DFT results

Crystal & Case & Functional & Remark & 0/-2 trap level above the valence band edge of 4H-SiC [eV] & EC − ε(0/-2) of 4H-SiC [eV] & Thermodynamic charge-state transition energy (0/-2) measured from the valence band top of amorphous SiO2 [eV] & Thermodynamic transition level (0/-2), energy below the conduction band minimum of amorphous SiO2 [eV] \\
\hline
C vacancy near the interface of SiO2 on 4H-SiC(11-20) & in 4H-SiC, 2.2 Å from interface 2, site coordinated by 4 Si & hybrid DFT (HSE06) & one site in one model; one charge is only metastable; the defect moves or rebonds away from this site; this method missed its lab check & 3.27 & -0.14 & 5.39 & 2.09 \\